{"compound": "PbZn₄Te₅", "space_group": "R3̄m, rhombohedral", "method": "DFT-HSE06", "calculated bandgap [eV]": 0.00}
{"compound": "Sr₂GeO₂S₂", "space_group": "C2/m, monoclinic", "system": "at the lattice parameters of Sr₂SnO₂S₂", "method": "DFT-HSE06", "calculated bandgap [eV]": 2.80}
{"compound": "Mg₃Pb₄S₃Se₄", "space_group": "R3m, rhombohedral", "method": "DFT-PBEsol", "calculated bandgap [eV]": 0.24}
{"compound": "ZnTl₂CdF₆", "space_group": "P4/mmm, tetragonal", "system": "pressure: 3 GPa", "method": "DFT-PBEsol", "calculated bandgap [eV]": 3.46}
{"compound": "CoAgSb₆", "space_group": "R3̄, rhombohedral", "method": "HISS+SOC", "calculated bandgap [eV]": 0.00}
{"compound": "La₂PdSb₂", "space_group": "P6₃/mmc, hexagonal", "system": "pressure: 1.5 GPa", "method": "DFT-HSE06", "calculated bandgap [eV]": 0.00}
{"compound": "TiCr₅Ga₂", "space_group": "P4̄m2, tetragonal", "system": "ε_[100] = +3%, uniaxial", "method": "LAK", "calculated bandgap [eV]": 0.00}
{"compound": "BaWP₃", "space_group": "C2/m, monoclinic", "method": "DFT-r2SCAN", "calculated bandgap [eV]": 0.00}